We ran transition-state theory on rev-vdW-DF2//r2SCAN+rVV10 on the reaction O-H* + MoO2Cl2 → O-MoO2Cl* + HCl at a full inhibitor layer of (dimethylamino)trimethylsilane (bound by SiMe3(NMe2) + H* → SiC3H9* + C2H7N; 2.8 per nm²), less one molecule per cell, on OH-terminated amorphous SiO2 (4.1 OH nm⁻²) (supercell area 1.45 nm², p_gas = 10 Pa) (remark: not checked against measurements; one patch of a glass that a learned potential made; the slab has a lower form; with estimated vibrations) and found that its activation energy for reaction out of the adsorbed state from the Arrhenius equation at 400 °C is 0.75 eV, its base-10 logarithm of the unimolecular rate constant from the adsorbed state in s⁻¹ at 400 °C is 7.6, its decadic logarithm of the reverse reaction rate constant, k in s⁻¹, at 400 °C is 9.5, its −kB d ln k_des/d(1/T) of the gaseous product at 400 °C is 0.26 eV, its log10 of the first-order rate constant for desorption of the gaseous product in s⁻¹ at 400 °C is 13.0 and its log10 of the reaction probability per surface collision at 400 °C is -7.0.